Formula & Space group & Method & Splitting of the top two valence bands [eV] \\
\hline
As$_{3}$Cs$_{5}$Si & Pnma & r2SCAN+rVV10 & 0.00 \\
F$_{6}$KNaSi & Pnma & r²SCAN & 0.00 \\
NaTl2Sc3F12 & #166 & r²SCAN & 0.02 \\
NaErCl4 & P2/c & r2SCAN+rVV10 & 0.06 \\